DFT results

In2AlN3 (#8), neutral vacant N site (Va_{N}) (site 6 of 6), periodic cell with 36 atoms / r2SCAN / mean radial displacement of the defect's first coordination shell (positive outward) 0.085 angstrom / greatest distance moved by any host atom 0.347 angstrom
TaW5Mo6 (#71) / SevenNet-l3i5 (machine-learned potential) (remark: without LO-TO splitting) / maximum zone-center phonon frequency (no LO-TO splitting) 220 cm⁻¹
Hf4FePt (P4/mcc), Os substituting for Fe, 1 in 4 / LDA (remark: doubtful: it includes the strain energy of another functional's geometry) / energy of substitution -0.2 eV
LaO3 (#63), (001) surface plane, 10.4 Å slab / PBEsol / specific surface energy 0.7 J m⁻²
Ca3AsClBr2 (#123), neutral antisite As on the Cl sublattice (As_{Cl}), periodic cell with 28 atoms / r2SCAN / mean radial displacement of the defect's first coordination shell (positive outward) 0.059 angstrom / greatest distance moved by any host atom 0.059 angstrom
SrS2O6, Cl incorporated on the S sublattice (Cl_{S}) in a sheet, 7.14% Cl substitution / WC / net spin magnetisation per cell 1 Bohr magnetons / maximum site-projected spin moment 0.221 Bohr magnetons
La2Pt3AgGe4 (#21), Zn incorporated on the Ge sublattice (Zn_{Ge}) (site 3 of 3), substitution level 1/12 / r2SCAN+SOC (remark: doubtful: it includes the strain energy of another functional's geometry) / energy of substitution 0.6 eV
Nb3Rh7 (C2/m), (100) surface, 6.9 Å film / HSE12s / calculated bandgap 0.0 eV
YRu2GeC (Cmcm) / HSE06 / density of states N(E) averaged over approximately EF ± 0.4 eV 0.412 states/eV per atom / Hill-averaged shear modulus GH 75.85 GPa / Hill Young's modulus EH 200.1 GPa / ν_VRH 0.319
Hg4ZnSe2Te3 (#44), (100) surface plane, 6.6 Å slab / r2SCAN / specific surface energy 0.2 J m⁻²
Au3Cu2 (#12), (001) surface plane, 13.4 Å slab / r2SCAN / average nearest-neighbor distance 2.624 angstrom / extent of the slab's atomic coordinates along the surface normal 12.09 angstrom / shortest interatomic distance d_min 2.561 angstrom
Ag2Al (P4/nmm), (100) surface, 5.7 Å film / r2SCAN / density of states N(E) averaged over approximately EF ± 0.2 eV 0.292 states/eV per atom
Cs2NaAlF6 (#225), neutral antisite Na on the Al sublattice (Na_{Al}), periodic cell with 40 atoms / PBEsol / net spin magnetisation per cell 2 Bohr magnetons / maximum site-projected spin moment 0.212 Bohr magnetons
RbBi2Br7 (#2), (010) surface plane, 9.1 Å slab / HISS / calculated bandgap 4.1 eV
cubic Sc2O3 (Ia-3), W substituting for Sc (site 1 of 2), 1 in 16 / HSE06 / calculated max. energy gap near EF 3.077 eV / calculated E_gap (HOMO-LUMO) 2.285 eV / net spin magnetisation per cell 3 Bohr magnetons / maximum site-projected spin moment 1.690 Bohr magnetons [lab value: undoped Sc2O3 (Ia-3): band gap 5.7 eV]
Zr2Co (#140) / vdW-DF3-opt1 / density of states N(E) averaged over approximately EF ± 0.4 eV 1.140 states/eV per atom
NaCuC2 (P4/mmm) / MACE-MPA-0 (machine-learned potential) / formation energy 0.3 eV atom⁻¹
BaSn2O3 (#74), (100) surface plane, 9.2 Å slab / HSE06 / ionization potential (IP) 4.6 eV
ordered Cs0.5Rb0.5F2 (#65) / BEEF-vdW / density of states N(E) averaged over approximately EF ± 0.4 eV 0.726 states/eV per atom
YCoSn (#62), (100) surface plane, 3.6 Å slab / LDA / density of states N(E) averaged over approximately EF ± 0.2 eV 0.457 states/eV per atom
TiVRhGa (#216), (110) surface plane, 10.8 Å slab / MACE-MPA-0 (machine-learned potential) / specific surface energy 1.8 J m⁻²
ordered Hf0.5Zr1.5N (#65), neutral vacant N site (Va_{N}) (site 3 of 3), periodic cell with 24 atoms / r2SCAN / mean radial displacement of the defect's first coordination shell (positive outward) 0.045 angstrom / greatest distance moved by any host atom 0.074 angstrom
Ir, (0001) film, about 13 Å thick, with Pt for the outermost Ir / PBEsol / density of states N(E) averaged over approximately EF ± 0.2 eV 1.227 states/eV per atom
HfVS2Te2, ultrathin sheet / HSE03 / calculated bandgap 0.0 eV